{"formula": "InCr₃S₆", "sg": "R3̄, no. 148", "xc": "DFT-r2SCAN", "density [g/cm³]": 3.94, "energy above competing phases [meV/atom]": 18, "cohesive energy [eV/atom]": 4.02}
{"formula": "Ba₄Cu₃ZrO₉", "sg": "Pm3̄n, no. 223", "xc": "DFT-HSE06", "theoretical band gap [eV]": 3.0}
{"formula": "Pb₂LuTaO₆", "sg": "R3, no. 146", "xc": "DFT-PBE", "energy of formation [eV/atom]": -2.4}
{"formula": "CeNiAl", "sg": "P6̄2m, no. 189", "xc": "DFT-PBE", "volume [Å³/atom]": 19}
{"formula": "CaSO₄", "sg": "I4₁/amd, no. 141", "xc": "DFT-r2SCAN", "energy of formation [eV/atom]": -2.4, "lab value": "CaSO4 (anhydrite, Cmcm): formation enthalpy -342.4 kcal/mol (298 K)"}
{"formula": "KLi₃PbO₄", "sg": "I4/m, no. 87", "xc": "DFT-r2SCAN", "net moment [μB/atom]": 0.0}
{"formula": "YbMg", "sg": "Pm3̄m, no. 221", "xc": "DFT-r2SCAN", "bulk modulus [GPa]": 30}
{"formula": "LiInS₂", "sg": "Cm, no. 8", "xc": "DFT-r2SCAN", "remark": "the crystal is unstable", "energy given off on taking up O2 [eV per molecule]": 4.64}